{"formula": "beta-Ga2O3", "sg": "C2/m", "case": "F on O's site next to a vacancy of Ga", "xc": "HSE06", "remark": "v_Ga can rearrange into a lower defect", "binding energy (positive if they attract) (Fermi level at the conduction band's bottom) [eV]": 2.12, "binding energy (positive if they attract) (between neutral defects) [eV]": 4.00}
{"formula": "ZnGaInO₄", "sg": "P2/m, monoclinic", "case": "Hf–Si complex (Hf_In–Si_Ga), alloy in an ordered configuration", "xc": "HSE06", "binding energy (positive if they attract) (Fermi level at the valence band's top) [eV]": -0.13, "binding energy (positive if they attract) (Fermi level at mid-gap) [eV]": -0.13, "binding energy (positive if they attract) (Fermi level at the conduction band's bottom) [eV]": -0.13, "binding energy (positive if they attract) (between neutral defects) [eV]": -0.13}